Relaxed structures from a DFT study of Ga on Sn's site next to Sb on Sn's site in SnO2 (P42/mnm)

They can include metastable forms and reference structures, such as a clean host or a free molecule. Learned potentials proposed many of the starting structures, and made any amorphous part.

A periodic cell (GaO80SbSn38, charge +2, net moment 2 μB), relaxed in HSE06:
120
Lattice="9.5091 -4.7546 -6.3757 -4.7546 -9.5091 6.3757 -9.5091 4.7546 -6.3757" pbc="T T T"
O 0.879 -0.911 -11.092
O -1.419 -1.432 -9.557
Sb -0.024 -0.012 -9.561
O -3.31 1.472 -9.558
O 1.449 -3.304 -9.55
O -3.802 -5.678 -7.955
O 3.85 -3.823 -7.969
Sn -2.396 -2.389 -7.958
Sn 2.417 -2.366 -7.992
O -3.825 -0.918 -7.974
O 0.897 -0.898 -8.031
O -5.672 0.94 -7.963
O -0.93 -3.846 -7.949
O -3.327 -8.071 -6.36
O 3.303 -6.201 -6.374
Sn -4.737 -4.789 -6.355
Sn 4.767 -4.754 -6.374
Sn 0.086 -4.669 -6.372
O -3.289 -3.325 -6.365
O 6.224 -3.299 -6.369
O 1.49 -3.23 -6.38
O -1.453 -1.474 -6.383
O -6.208 -1.449 -6.381
Sn -4.75 0.004 -6.378
Sn -0.031 -0.016 -6.362
O -8.076 1.471 -6.379
O -3.291 1.461 -6.385
O -1.475 -6.217 -6.316
O 3.843 -8.586 -4.783
O -0.984 -8.479 -4.77
Ga -2.574 -7.318 -4.787
Sn -7.16 -7.113 -4.775
Sn 2.39 -7.132 -4.783
Sn 7.125 -7.143 -4.792
O -3.752 -5.743 -4.775
O 0.92 -5.663 -4.784
O 5.69 -5.671 -4.774
O -5.662 -3.855 -4.784
O -0.915 -3.845 -4.782
O 3.846 -3.807 -4.789
Sn -7.116 -2.371 -4.783
Sn -2.392 -2.385 -4.779
Sn 2.433 -2.311 -4.784
O -8.599 -0.929 -4.784
O -3.829 -0.922 -4.786
O 0.91 -0.929 -4.788
O -5.673 0.922 -4.783
Sn -7.139 2.349 -4.775
O -5.678 -8.619 -4.716
O -1.498 -6.246 -3.263
O -1.47 -10.938 -3.208
Sn -0.016 -9.475 -3.21
Sn 4.756 -9.507 -3.186
O -3.364 -8.11 -3.196
O 1.453 -8.037 -3.193
O 6.23 -8.047 -3.186
O -6.21 -6.217 -3.189
O 3.299 -6.198 -3.19
Sn -4.739 -4.781 -3.207
Sn -9.501 -4.716 -3.182
Sn 0.088 -4.674 -3.196
Sn 4.749 -4.743 -3.187
O -8.046 -3.282 -3.186
O -3.293 -3.323 -3.194
O 1.504 -3.25 -3.196
O -10.988 -1.472 -3.163
O -6.207 -1.451 -3.185
O -1.457 -1.481 -3.19
Sn -9.521 -0.023 -3.182
Sn -4.745 0.001 -3.189
Sn -0.031 -0.016 -3.195
O -3.307 1.473 -3.192
O -5.673 -8.61 -1.655
Sn 2.364 -11.872 -1.597
O 0.909 -10.403 -1.606
O 3.854 -8.601 -1.583
O -0.933 -8.54 -1.623
Sn -2.452 -7.2 -1.559
Sn -7.167 -7.098 -1.597
Sn 2.396 -7.137 -1.598
O -3.806 -5.695 -1.617
O 0.902 -5.687 -1.621
O -8.614 -5.639 -1.574
O -5.663 -3.852 -1.603
O -0.936 -3.865 -1.623
O -10.44 -3.779 -1.57
Sn -11.971 -2.448 -1.624
Sn -7.114 -2.382 -1.59
Sn -2.389 -2.389 -1.6
Sn 2.396 -2.346 -1.578
O -8.602 -0.928 -1.567
O -3.826 -0.922 -1.594
O 0.917 -0.914 -1.593
O 3.316 -10.992 0.013
O -1.462 -10.904 -0.031
Sn 0.013 -9.475 -0.008
O -3.338 -8.082 0.022
O 1.464 -8.038 -0.004
O -11.003 -6.168 0.033
O -6.193 -6.229 -0.012
O -1.481 -6.227 -0.021
Sn -4.753 -4.758 -0.004
Sn -0.012 -4.77 -0.005
Sn -9.544 -4.708 0.026
O -8.062 -3.279 0.006
O -3.293 -3.312 -0.008
O -1.45 -1.47 0.001
Sn -0.023 -0.009 -0.011
O 0.912 -10.41 1.593
O -5.711 -8.604 1.588
O -0.923 -8.57 1.59
Sn -7.142 -7.117 1.592
Sn -2.377 -7.122 1.596
O -3.831 -5.673 1.594
O -8.605 -5.644 1.587
O -0.929 -3.843 1.598
O -1.445 -10.915 3.205
O -3.333 -8.075 3.155
O -6.206 -6.208 3.187
O -5.689 -8.587 4.782

A periodic cell (GaO80SbSn38, charge +1, net moment 1 μB), relaxed in HSE06:
120
Lattice="9.5091 -4.7546 -6.3757 -4.7546 -9.5091 6.3757 -9.5091 4.7546 -6.3757" pbc="T T T"
O 0.915 -0.914 -11.103
O 1.46 -3.315 -9.562
O -1.405 -1.411 -9.561
O -3.291 1.455 -9.567
O -3.831 -5.671 -7.971
O -0.924 -3.826 -7.974
O 3.854 -3.832 -7.97
Sn -2.378 -2.378 -7.966
Sn 2.386 -2.395 -7.98
O -3.82 -0.916 -7.974
O 0.899 -0.898 -8.049
O -5.673 0.931 -7.97
O -3.379 -8.095 -6.39
O -1.48 -6.223 -6.376
O 3.301 -6.213 -6.378
Sn -0.015 -4.762 -6.379
Sn 4.767 -4.768 -6.379
Sn -4.751 -4.748 -6.378
O -3.294 -3.293 -6.373
O 1.446 -3.296 -6.394
O 6.231 -3.302 -6.387
O -6.212 -1.45 -6.377
O -1.445 -1.447 -6.385
Sn -4.75 0.003 -6.379
O -3.262 1.44 -6.381
O -8.054 1.455 -6.364
Ga -9.409 4.654 -6.308
O -5.633 -8.63 -4.754
O -0.955 -8.595 -4.794
O 3.834 -8.589 -4.779
Sn -2.428 -7.158 -4.813
Sn -7.11 -7.148 -4.783
Sn 2.375 -7.131 -4.784
Sn 7.17 -7.092 -4.81
O -3.849 -5.681 -4.781
O 0.914 -5.675 -4.787
O 5.698 -5.661 -4.779
O -5.672 -3.826 -4.787
O -0.925 -3.827 -4.783
O 3.844 -3.839 -4.791
Sn -7.134 -2.376 -4.782
Sn -2.375 -2.371 -4.778
Sn 2.389 -2.405 -4.791
O -8.598 -0.928 -4.779
O -3.819 -0.916 -4.784
O 0.943 -0.944 -4.824
O -5.653 0.924 -4.776
Sn -7.121 2.361 -4.774
O -1.454 -10.967 -3.187
Sb -4.756 -9.505 -3.224
Sn -0.025 -9.483 -3.203
Sn 4.773 -9.488 -3.187
O -3.348 -8.095 -3.187
O 1.446 -8.047 -3.191
O 6.241 -8.018 -3.206
O -6.204 -6.207 -3.194
O -1.492 -6.236 -3.212
O 3.298 -6.208 -3.19
Sn -9.51 -4.764 -3.191
Sn -0.014 -4.769 -3.193
Sn 4.754 -4.753 -3.186
Sn -4.75 -4.735 -3.189
O -8.056 -3.305 -3.19
O -3.283 -3.283 -3.179
O 1.44 -3.293 -3.19
O -10.986 -1.467 -3.177
O -6.21 -1.458 -3.186
O -1.446 -1.424 -3.176
Sn 0.08 -0.08 -3.206
Sn -9.521 -0.013 -3.187
Sn -4.745 -0.012 -3.186
O -3.268 1.445 -3.166
O -5.655 -8.605 -1.671
Sn 2.297 -11.796 -1.589
O 0.879 -10.386 -1.594
O -0.951 -8.576 -1.599
O 3.835 -8.581 -1.597
Sn -7.137 -7.115 -1.603
Sn -2.381 -7.115 -1.591
Sn 2.372 -7.127 -1.595
O -8.592 -5.68 -1.593
O -3.834 -5.673 -1.599
O 0.906 -5.684 -1.598
O -10.44 -3.848 -1.594
O -5.676 -3.832 -1.591
O -0.922 -3.842 -1.596
Sn -11.906 -2.407 -1.578
Sn -7.14 -2.38 -1.594
Sn -2.343 -2.362 -1.577
Sn 2.36 -2.368 -1.588
O -8.602 -0.93 -1.592
O -3.811 -0.919 -1.593
O 0.905 -0.906 -1.541
O -1.476 -10.957 -0.016
O 3.304 -10.972 -0.01
Sn -4.758 -9.503 -0.011
Sn -0.031 -9.484 0.012
O -3.313 -8.053 -0.008
O 1.447 -8.051 -0.001
O -10.971 -6.215 0.012
O -6.184 -6.233 -0.006
O -1.465 -6.207 0.008
Sn -9.512 -4.763 0.001
Sn 0 -4.755 0.003
Sn -4.747 -4.741 0
O -8.058 -3.304 0.003
O -3.281 -3.282 0.002
O -1.402 -1.39 -0.012
O 0.914 -10.441 1.582
O -5.652 -8.609 1.611
O -0.948 -8.587 1.606
Sn -7.109 -7.14 1.6
Sn -2.392 -7.125 1.6
O -8.582 -5.68 1.602
O -3.836 -5.67 1.596
O -0.914 -3.817 1.596
O -1.475 -10.961 3.183
O -3.342 -8.054 3.201
O -6.192 -6.222 3.211
O -5.677 -8.585 4.852

A periodic cell (GaO80SbSn38), relaxed in HSE06:
120
Lattice="9.5091 -4.7546 -6.3757 -4.7546 -9.5091 6.3757 -9.5091 4.7546 -6.3757" pbc="T T T"
O 0.892 -0.894 -11.13
O 1.447 -3.304 -9.565
O -1.414 -1.409 -9.562
Sb 0 0 -9.617
O -3.298 1.46 -9.562
O -3.828 -5.664 -7.972
O -0.928 -3.822 -7.975
O 3.835 -3.835 -7.969
Sn -2.386 -2.373 -7.967
Sn 2.38 -2.393 -7.98
O -3.832 -0.911 -7.975
O 0.896 -0.899 -8.05
O -5.688 0.939 -7.969
O -3.339 -8.092 -6.369
O -1.466 -6.224 -6.382
O 3.301 -6.209 -6.376
Sn -4.753 -4.756 -6.375
Sn -0.017 -4.761 -6.379
Sn 4.763 -4.753 -6.374
O -3.297 -3.294 -6.373
O 1.428 -3.28 -6.388
O 6.212 -3.294 -6.364
O -6.216 -1.447 -6.378
O -1.45 -1.447 -6.387
Sn -4.763 0.017 -6.38
Sn 0 0 -6.371
O -8.055 1.45 -6.365
O -3.271 1.446 -6.389
O -5.647 -8.614 -4.754
O -0.927 -8.6 -4.772
O 3.84 -8.586 -4.786
Sn -2.407 -7.167 -4.811
Sn -7.115 -7.141 -4.78
Sn 2.377 -7.131 -4.784
Sn 7.162 -7.096 -4.811
O -3.832 -5.679 -4.777
O 0.914 -5.677 -4.786
O 5.681 -5.662 -4.772
O -5.666 -3.823 -4.782
O -0.933 -3.838 -4.784
O 3.821 -3.828 -4.789
Sn -7.132 -2.377 -4.783
Sn -2.381 -2.372 -4.777
Sn 2.361 -2.375 -4.781
O -8.597 -0.93 -4.781
O -3.834 -0.915 -4.791
O 0.914 -0.918 -4.778
O -5.675 0.932 -4.779
Sn -7.148 2.387 -4.78
O -1.457 -10.968 -3.187
Sn 0.016 -9.524 -3.187
Sn 4.769 -9.497 -3.192
O -3.341 -8.099 -3.186
O 1.461 -8.058 -3.19
O 6.237 -8.02 -3.206
O -6.201 -6.204 -3.189
O -1.482 -6.243 -3.206
O 3.294 -6.205 -3.19
Sn -9.514 -4.757 -3.191
Sn -0.014 -4.766 -3.192
Sn -4.74 -4.74 -3.187
Sn 4.739 -4.739 -3.187
O -8.053 -3.301 -3.188
O -3.289 -3.284 -3.173
O 1.441 -3.301 -3.188
O -10.974 -1.47 -3.173
O -6.21 -1.453 -3.188
O -1.451 -1.451 -3.196
Sn -9.523 -0.014 -3.187
Sn -4.749 0.004 -3.191
O -3.288 1.455 -3.19
Sn 0 0 -3.137
O -5.651 -8.61 -1.674
Sn 2.414 -11.915 -1.588
O 0.934 -10.448 -1.594
O -0.922 -8.597 -1.599
O 3.849 -8.574 -1.598
Sn -7.134 -7.116 -1.604
Sn -2.368 -7.136 -1.592
Sn 2.377 -7.131 -1.595
O -8.589 -5.673 -1.593
O -3.826 -5.686 -1.599
O 0.906 -5.689 -1.598
O -10.435 -3.842 -1.594
O -5.675 -3.836 -1.592
O -0.927 -3.844 -1.597
Sn -11.923 -2.414 -1.578
Sn -7.132 -2.377 -1.594
Sn -2.341 -2.339 -1.578
Sn 2.341 -2.348 -1.588
O -8.589 -0.918 -1.592
O -3.828 -0.912 -1.594
O 0.905 -0.909 -1.545
O -1.483 -10.954 -0.013
O 3.301 -10.958 0.011
Sn 0.009 -9.525 -0.004
O -3.304 -8.061 -0.011
O 1.461 -8.061 -0.002
O -10.966 -6.214 0.012
O -6.183 -6.228 -0.013
O -1.458 -6.215 0.003
Sn -9.517 -4.756 0.002
Sn -0.002 -4.753 0.001
Sn -4.737 -4.747 -0.004
O -8.056 -3.3 0
O -3.288 -3.284 -0.006
O -1.416 -1.417 0.006
Ga 0 0 -0.026
O 0.921 -10.441 1.597
O -5.668 -8.591 1.597
O -0.921 -8.593 1.584
Sn -7.115 -7.133 1.594
Sn -2.374 -7.136 1.599
O -8.576 -5.68 1.586
O -3.821 -5.67 1.592
O -0.922 -3.829 1.598
O -1.466 -10.963 3.185
O -3.303 -8.058 3.18
O -6.196 -6.207 3.188
O -5.659 -8.6 4.831

A periodic cell (GaO80SbSn38, charge +2, net moment 2 μB), relaxed in DD-r2SCAN (24.3% exact exchange):
120
Lattice="9.4416 -4.7208 -6.343 -4.7208 -9.4416 6.343 -9.4416 4.7208 -6.343" pbc="T T T"
O 0.873 -0.912 -11.031
O 1.434 -3.287 -9.497
O -1.408 -1.427 -9.505
Sb -0.025 -0.018 -9.509
O -3.288 1.452 -9.507
O 0.891 -0.898 -7.988
O -3.774 -5.646 -7.911
O -0.926 -3.824 -7.905
O 3.82 -3.799 -7.925
Sn -2.381 -2.38 -7.915
Sn 2.397 -2.353 -7.948
O -3.797 -0.92 -7.931
O -5.635 0.93 -7.92
O -3.306 -8.022 -6.324
O -1.463 -6.175 -6.281
O 3.28 -6.161 -6.338
Sn -4.704 -4.763 -6.319
Sn 4.732 -4.726 -6.339
Sn 0.085 -4.641 -6.336
O -3.268 -3.311 -6.33
O 6.178 -3.284 -6.334
O 1.478 -3.212 -6.345
O -1.443 -1.469 -6.349
O -6.163 -1.443 -6.345
Sn -4.717 -0.002 -6.343
Sn -0.033 -0.022 -6.327
O -3.27 1.442 -6.349
O -8.023 1.453 -6.344
O 3.812 -8.529 -4.756
Ga -2.559 -7.274 -4.76
Sn 2.372 -7.087 -4.756
Sn 7.073 -7.1 -4.764
O 0.914 -5.63 -4.757
O -5.625 -3.832 -4.757
O -0.911 -3.822 -4.755
O 3.817 -3.783 -4.762
Sn -7.065 -2.36 -4.755
Sn -2.375 -2.375 -4.752
Sn 2.416 -2.299 -4.757
O -8.536 -0.93 -4.756
O -3.801 -0.924 -4.759
O 0.904 -0.93 -4.761
O -5.636 0.913 -4.756
O -5.64 -8.562 -4.688
O -0.981 -8.421 -4.743
Sn -7.109 -7.07 -4.748
O -3.723 -5.713 -4.747
O 5.651 -5.639 -4.746
Sn -7.092 2.328 -4.749
O -1.46 -10.863 -3.19
Sn -0.018 -9.413 -3.192
Sn 4.721 -9.445 -3.167
O -3.342 -8.059 -3.176
O 1.439 -7.987 -3.174
O 6.183 -7.999 -3.167
O -6.164 -6.178 -3.17
O -1.484 -6.202 -3.242
O 3.276 -6.158 -3.171
Sn -4.706 -4.754 -3.189
Sn -9.433 -4.688 -3.163
Sn 4.715 -4.716 -3.168
Sn 0.087 -4.646 -3.177
O -7.991 -3.266 -3.167
O -3.271 -3.31 -3.175
O 1.492 -3.233 -3.178
O -1.446 -1.475 -3.17
O -6.162 -1.444 -3.166
Sn -9.454 -0.029 -3.162
Sn -4.713 -0.005 -3.17
Sn -0.033 -0.022 -3.176
O -3.287 1.455 -3.173
O -10.909 -1.466 -3.143
Sn 2.346 -11.794 -1.587
O 0.904 -10.337 -1.596
O -5.635 -8.553 -1.645
O -0.929 -8.482 -1.613
O 3.823 -8.544 -1.571
Sn -7.116 -7.055 -1.586
Sn 2.378 -7.092 -1.587
O -3.778 -5.662 -1.606
O 0.897 -5.655 -1.61
O -8.551 -5.607 -1.562
O -10.368 -3.756 -1.56
O -5.626 -3.829 -1.593
O -0.932 -3.842 -1.612
Sn -11.889 -2.438 -1.615
Sn -7.064 -2.371 -1.579
Sn -2.373 -2.379 -1.589
Sn 2.379 -2.335 -1.567
O -8.539 -0.929 -1.555
O -3.798 -0.924 -1.584
O 0.911 -0.914 -1.582
Sn -2.437 -7.156 -1.547
O 3.293 -10.919 0.016
O -1.451 -10.828 -0.029
Sn 0.012 -9.413 -0.006
O -3.317 -8.032 0.026
O 1.451 -7.987 -0.001
O -6.147 -6.19 -0.01
O -1.469 -6.186 -0.019
O -10.925 -6.127 0.036
Sn -9.479 -4.68 0.029
Sn -4.721 -4.73 -0.002
Sn -0.012 -4.742 -0.003
O -8.009 -3.262 0.009
O -3.273 -3.297 -0.005
O -1.439 -1.464 0.004
Sn -0.025 -0.015 -0.008
O 0.906 -10.345 1.587
O -5.674 -8.548 1.582
O -0.919 -8.512 1.584
Sn -7.093 -7.072 1.587
Sn -2.36 -7.077 1.59
O -8.543 -5.612 1.581
O -3.803 -5.64 1.588
O -0.925 -3.82 1.593
O -3.312 -8.026 3.139
O -1.434 -10.84 3.192
O -6.16 -6.168 3.173
O -5.651 -8.53 4.76

A periodic cell (GaO80SbSn38, charge +1, net moment 1 μB), relaxed in DD-r2SCAN (24.3% exact exchange):
120
Lattice="9.4416 -4.7208 -6.343 -4.7208 -9.4416 6.343 -9.4416 4.7208 -6.343" pbc="T T T"
O 0.91 -0.909 -11.043
O 1.447 -3.292 -9.513
O -1.394 -1.398 -9.51
O -3.269 1.443 -9.518
O 0.894 -0.892 -8.009
O -3.802 -5.632 -7.929
O -0.92 -3.796 -7.933
O 3.824 -3.801 -7.928
Sn -2.362 -2.361 -7.925
Sn 2.367 -2.376 -7.939
O -3.791 -0.911 -7.933
O -5.635 0.928 -7.928
O -3.359 -8.041 -6.356
O 1.433 -3.274 -6.361
O 6.185 -3.28 -6.355
O -1.433 -1.433 -6.352
O -1.468 -6.176 -6.343
O 3.28 -6.166 -6.345
Sn -4.718 -4.714 -6.345
Sn -0.016 -4.728 -6.346
Sn 4.733 -4.732 -6.346
O -3.273 -3.271 -6.339
O -6.166 -1.436 -6.344
Sn -4.716 0.005 -6.346
O -7.999 1.444 -6.331
O -3.24 1.428 -6.348
Ga -9.34 4.619 -6.274
O -0.951 -8.532 -4.77
O 3.804 -8.526 -4.754
Sn -7.059 -7.097 -4.759
Sn -2.412 -7.108 -4.788
Sn 2.358 -7.079 -4.759
Sn 7.12 -7.04 -4.785
O -3.821 -5.642 -4.756
O 0.909 -5.636 -4.762
O 5.66 -5.622 -4.754
O -5.634 -3.796 -4.762
O -0.92 -3.797 -4.758
O 3.815 -3.809 -4.766
Sn -7.084 -2.358 -4.757
Sn -2.358 -2.353 -4.753
Sn 2.372 -2.388 -4.766
O -8.535 -0.923 -4.754
O -3.791 -0.91 -4.759
O 0.938 -0.939 -4.8
O -5.615 0.921 -4.752
O -5.595 -8.566 -4.728
Sn -7.071 2.345 -4.75
O -1.443 -10.885 -3.17
Sb -4.723 -9.437 -3.208
Sn -0.026 -9.414 -3.186
Sn 4.739 -9.42 -3.17
O -3.326 -8.038 -3.169
O 1.433 -7.991 -3.175
O 6.194 -7.963 -3.189
O -6.158 -6.16 -3.177
O -1.479 -6.188 -3.196
O 3.277 -6.161 -3.173
Sn -9.442 -4.73 -3.174
Sn -4.717 -4.7 -3.172
Sn -0.015 -4.735 -3.177
Sn 4.72 -4.718 -3.169
O -8.001 -3.283 -3.173
O -3.261 -3.261 -3.161
O 1.427 -3.27 -3.173
O -10.907 -1.454 -3.159
O -6.164 -1.444 -3.169
O -1.434 -1.411 -3.159
Sn 0.082 -0.081 -3.191
Sn -9.454 -0.012 -3.17
Sn -4.711 -0.01 -3.169
O -3.247 1.435 -3.149
O -5.616 -8.542 -1.664
Sn 2.279 -11.71 -1.58
O 0.872 -10.312 -1.586
O -0.947 -8.512 -1.59
O 3.806 -8.518 -1.589
Sn -7.085 -7.065 -1.594
Sn -2.365 -7.062 -1.582
Sn 2.356 -7.076 -1.586
O -8.529 -5.642 -1.584
O -3.806 -5.633 -1.59
O 0.901 -5.644 -1.589
O -10.368 -3.819 -1.586
O -5.639 -3.802 -1.582
O -0.917 -3.811 -1.588
Sn -11.823 -2.39 -1.568
Sn -7.089 -2.362 -1.585
Sn 2.344 -2.351 -1.579
Sn -2.326 -2.344 -1.568
O -8.539 -0.924 -1.583
O -3.781 -0.912 -1.585
O 0.901 -0.9 -1.533
O -1.464 -10.876 -0.016
O 3.282 -10.892 -0.01
Sn -4.725 -9.434 -0.011
Sn -0.032 -9.416 0.012
O -3.292 -7.996 -0.008
O 1.434 -7.994 0
O -10.892 -6.168 0.013
O -6.137 -6.186 -0.005
O -1.453 -6.16 0.009
Sn -9.444 -4.728 0.002
Sn -4.713 -4.706 0
Sn 0 -4.721 0.003
O -8.003 -3.281 0.003
O -3.259 -3.259 0.002
O -1.389 -1.375 -0.011
O 0.91 -10.368 1.573
O -5.614 -8.545 1.604
O -0.944 -8.524 1.599
Sn -7.059 -7.088 1.592
Sn -2.375 -7.073 1.593
O -8.519 -5.641 1.595
O -3.807 -5.63 1.588
O -0.909 -3.787 1.589
O -1.464 -10.881 3.167
O -3.321 -7.997 3.185
O -6.146 -6.174 3.195
O -5.64 -8.521 4.826

A periodic cell (GaO80SbSn38), relaxed in DD-r2SCAN (24.3% exact exchange):
120
Lattice="9.4416 -4.7208 -6.343 -4.7208 -9.4416 6.343 -9.4416 4.7208 -6.343" pbc="T T T"
O 0.888 -0.89 -11.07
Sb 0 0 -9.566
O 1.434 -3.283 -9.515
O -1.402 -1.398 -9.51
O -3.275 1.447 -9.512
O 0.892 -0.894 -8.008
O -3.798 -5.627 -7.929
O -0.924 -3.794 -7.933
O 3.805 -3.806 -7.926
Sn -2.37 -2.357 -7.925
Sn 2.361 -2.375 -7.937
O -3.803 -0.907 -7.932
O -5.65 0.935 -7.927
O 1.415 -3.259 -6.354
O -1.438 -1.435 -6.353
O -3.249 1.433 -6.355
O -3.32 -8.039 -6.334
O -1.455 -6.18 -6.347
O 3.28 -6.163 -6.342
Sn -4.718 -4.722 -6.34
Sn -0.017 -4.728 -6.345
Sn 4.729 -4.719 -6.34
O -3.275 -3.273 -6.339
O 6.166 -3.272 -6.33
O -6.17 -1.435 -6.344
Sn -4.729 0.017 -6.345
Sn 0 0 -6.337
O -7.999 1.437 -6.33
O 3.812 -8.523 -4.76
Sn -7.064 -7.091 -4.755
Sn -2.39 -7.118 -4.785
Sn 2.361 -7.081 -4.758
Sn 7.112 -7.045 -4.785
O -3.803 -5.641 -4.751
O 0.91 -5.639 -4.76
O -5.627 -3.794 -4.755
O -0.929 -3.81 -4.759
O 3.792 -3.799 -4.763
Sn -7.081 -2.36 -4.756
Sn -2.363 -2.355 -4.751
Sn 2.344 -2.359 -4.755
O -8.535 -0.926 -4.755
O -3.804 -0.911 -4.765
O 0.909 -0.913 -4.752
O -5.637 0.928 -4.753
Sn -7.098 2.371 -4.755
O -5.608 -8.552 -4.727
O -0.922 -8.538 -4.746
O 5.644 -5.624 -4.746
O -1.445 -10.888 -3.169
Sn 0.016 -9.457 -3.169
Sn 4.736 -9.43 -3.174
O -3.319 -8.044 -3.167
O 1.449 -8.004 -3.172
O 6.19 -7.966 -3.188
O -6.154 -6.159 -3.172
O -1.469 -6.196 -3.188
O 3.272 -6.159 -3.172
Sn -9.446 -4.724 -3.173
Sn -4.706 -4.707 -3.169
Sn -0.015 -4.733 -3.174
Sn 4.706 -4.705 -3.169
O -7.998 -3.28 -3.17
O -3.267 -3.262 -3.154
O 1.429 -3.28 -3.17
O -10.895 -1.458 -3.154
O -6.164 -1.441 -3.17
O -1.439 -1.439 -3.179
Sn -9.455 -0.014 -3.169
Sn -4.715 0.004 -3.173
O -3.266 1.442 -3.172
Sn 0 0 -3.119
O -5.612 -8.547 -1.665
Sn 2.396 -11.829 -1.578
O 0.929 -10.376 -1.584
O -0.917 -8.535 -1.59
O 3.82 -8.511 -1.588
Sn -7.081 -7.067 -1.594
Sn -2.35 -7.085 -1.582
Sn 2.361 -7.081 -1.585
O 0.901 -5.651 -1.588
O -8.525 -5.635 -1.583
O -3.796 -5.647 -1.59
O -10.363 -3.813 -1.585
O -5.636 -3.807 -1.582
O -0.922 -3.815 -1.587
Sn -11.84 -2.4 -1.568
Sn -7.081 -2.36 -1.584
Sn -2.322 -2.321 -1.568
Sn 2.325 -2.333 -1.578
O -8.526 -0.914 -1.582
O -3.798 -0.907 -1.584
O 0.901 -0.905 -1.535
O -1.471 -10.875 -0.012
O 3.279 -10.878 0.013
Sn 0.009 -9.458 -0.002
O -3.282 -8.006 -0.01
O 1.449 -8.007 -0.001
O -10.886 -6.169 0.013
O -6.135 -6.183 -0.011
O -1.445 -6.169 0.004
Sn -9.449 -4.722 0.003
Sn -4.703 -4.713 -0.002
Sn -0.002 -4.719 0.003
O -8 -3.278 0.001
O -3.265 -3.262 -0.004
O -1.401 -1.402 0.009
Ga 0 0 -0.025
O 0.917 -10.369 1.59
O -5.629 -8.528 1.591
O -0.916 -8.531 1.578
Sn -7.064 -7.082 1.588
Sn -2.357 -7.086 1.592
O -8.512 -5.642 1.58
O -3.792 -5.632 1.585
O -0.917 -3.8 1.592
O -1.454 -10.884 3.171
O -3.281 -8.003 3.164
O -6.149 -6.161 3.173
O -5.621 -8.537 4.808

A periodic cell (GaO80SbSn38, charge +2, net moment 2 μB), relaxed in HSEsol:
120
Lattice="9.4363 -4.7181 -6.3447 -4.7181 -9.4363 6.3447 -9.4363 4.7181 -6.3447" pbc="T T T"
O 0.873 -0.912 -11.036
O 1.433 -3.285 -9.5
O -1.408 -1.427 -9.507
Sb -0.023 -0.016 -9.512
O -3.285 1.453 -9.509
O 0.891 -0.897 -7.989
O -3.772 -5.638 -7.913
O -0.928 -3.825 -7.908
O 3.818 -3.798 -7.928
Sn -2.379 -2.377 -7.917
Sn 2.394 -2.353 -7.949
O -3.796 -0.917 -7.933
O -5.631 0.928 -7.922
O -3.266 1.443 -6.351
O -3.301 -8.014 -6.322
O -1.467 -6.178 -6.276
O 3.277 -6.158 -6.34
Sn -4.701 -4.757 -6.321
Sn 4.729 -4.723 -6.341
Sn 0.078 -4.645 -6.338
O -3.267 -3.304 -6.331
O 6.176 -3.281 -6.336
O 1.473 -3.214 -6.346
O -1.441 -1.468 -6.35
O -6.161 -1.442 -6.347
Sn -4.715 -0.002 -6.344
Sn -0.031 -0.02 -6.329
O -8.018 1.453 -6.346
O 3.813 -8.525 -4.758
Ga -2.547 -7.259 -4.761
Sn 2.371 -7.084 -4.757
Sn 7.07 -7.094 -4.766
O 0.91 -5.631 -4.758
O -5.621 -3.83 -4.758
O -0.914 -3.823 -4.756
O 3.815 -3.783 -4.763
Sn -7.062 -2.359 -4.757
Sn -2.374 -2.371 -4.754
Sn 2.41 -2.302 -4.758
O -8.533 -0.928 -4.758
O -3.8 -0.92 -4.76
O 0.903 -0.928 -4.762
O -5.632 0.911 -4.758
O -5.637 -8.557 -4.692
O -0.975 -8.414 -4.743
Sn -7.104 -7.066 -4.75
O -3.718 -5.703 -4.749
O 5.647 -5.634 -4.748
Sn -7.088 2.326 -4.75
O -1.488 -6.205 -3.251
O -1.461 -10.858 -3.191
Sn -0.016 -9.41 -3.191
Sn 4.72 -9.439 -3.168
O -3.337 -8.051 -3.181
O 1.442 -7.984 -3.175
O 6.18 -7.992 -3.168
O -6.159 -6.176 -3.171
O 3.272 -6.155 -3.172
Sn -9.429 -4.687 -3.164
Sn -4.703 -4.748 -3.189
Sn 0.079 -4.651 -3.178
Sn 4.711 -4.713 -3.169
O -7.985 -3.264 -3.168
O -3.271 -3.302 -3.176
O 1.487 -3.235 -3.178
O -1.445 -1.475 -3.171
O -6.16 -1.444 -3.166
Sn -9.45 -0.03 -3.163
Sn -4.71 -0.004 -3.171
Sn -0.03 -0.02 -3.176
O -3.284 1.455 -3.174
O -10.904 -1.466 -3.144
Sn 2.346 -11.787 -1.586
O 0.902 -10.331 -1.595
O -5.631 -8.547 -1.644
O -0.925 -8.479 -1.613
O 3.822 -8.54 -1.572
Sn -7.111 -7.05 -1.586
Sn -2.431 -7.148 -1.553
Sn 2.376 -7.088 -1.587
O -3.776 -5.655 -1.607
O 0.892 -5.655 -1.61
O -8.547 -5.604 -1.563
O -10.359 -3.755 -1.56
O -5.621 -3.828 -1.593
O -0.934 -3.844 -1.612
Sn -11.878 -2.433 -1.61
Sn -7.06 -2.37 -1.579
Sn -2.371 -2.376 -1.589
Sn 2.376 -2.335 -1.569
O -8.539 -0.932 -1.556
O -3.797 -0.921 -1.584
O 0.91 -0.912 -1.582
O 3.293 -10.914 0.016
O -1.453 -10.825 -0.028
Sn 0.011 -9.409 -0.005
O -3.313 -8.025 0.022
O 1.451 -7.983 -0.001
O -6.144 -6.187 -0.01
O -1.468 -6.184 -0.019
O -10.921 -6.124 0.035
Sn -9.472 -4.679 0.028
Sn -4.717 -4.727 -0.002
Sn -0.013 -4.74 -0.003
O -8 -3.263 0.009
O -3.27 -3.292 -0.005
O -1.438 -1.464 0.003
Sn -0.022 -0.013 -0.008
O 0.904 -10.339 1.588
O -5.668 -8.543 1.583
O -0.918 -8.51 1.585
Sn -7.088 -7.068 1.587
Sn -2.359 -7.073 1.591
O -8.539 -5.609 1.582
O -3.801 -5.636 1.589
O -0.924 -3.818 1.594
O -3.308 -8.019 3.143
O -1.436 -10.837 3.192
O -6.157 -6.165 3.174
O -5.646 -8.525 4.761
